Calculated properties

tetragonal Li$_{4}$Sr$_{4}$Bi$_{3}$Sb (space group #107), uniaxial strain ε = -0.75% along [100] by PBEsol → strain-induced change in total energy 0.308 meV atom⁻¹, axial stress under uniaxial loading (tensile positive) -0.472 GPa
CaAl2Sb (space group P4/mmm) by PBEsol → density of states within about 0.2 eV of the Fermi energy 0.458 states/eV per atom
rhombohedral Sc$_{3}$Fe$_{2}$Ru$_{6}$Ni (space group #166) by PET-OMat-S (machine-learned potential) → wavenumber of the lowest-lying optical phonon at the Brillouin zone centre (negative if imaginary) 68.85 1/cm
tetragonal La$_{4}$BiS$_{7}$ (space group #115) by r2SCAN → cell volume per atom 24.3 Å³/atom
NiAl3 (space group Pmmm), -1.6% biaxial strain in the (001) plane by PET-OMAD-S (machine-learned potential) → wavenumber of the lowest-lying optical phonon at the Brillouin zone centre (negative if imaginary) 154.7 1/cm
C18H12N4 (space group P-1), at 2 GPa by r2SCAN+D3(BJ) → harmonic average of the effective mass of holes over crystal directions 0.540 m_0
monoclinic Bi$_{2}$InO$_{4}$F (space group #12), biaxially strained by -0.8% in the (001) plane by PBEsol → onset energy of strong light absorption (abs. coeff. 10/μm) 3.340 eV, R at 589 nm 21.34 %, RI at 589 nm 2.717, imaginary part of the refractive index at 589 nm 0.001, RI at 193 nm 2.123, imaginary part of the refractive index at 193 nm 1.720
tetragonal Ba$_{2}$IrO$_{4}$ (space group #139) by MS-B86bl → cell volume per atom 15.6 Å³/atom